When an O atom (bonded to 1 In, 1 Ga and 1 Zn; 3.96 Å from the defect) at interstitial H (charge -1; as H on metal; nearest metals Zn at 1.7 Å, Zn at 1.8 Å, Ga at 3.0 Å, Ga at 3.0 Å and Zn at 3.2 Å) in amorphous InGaZnO4 is calculated with HSE06 on r2SCAN geometries (remark: such values missed their lab check; a learned potential made the glass; usually not the lowest form at this charge), the C_Q (e²qQ/h) of ¹⁷O is 3.56 MHz.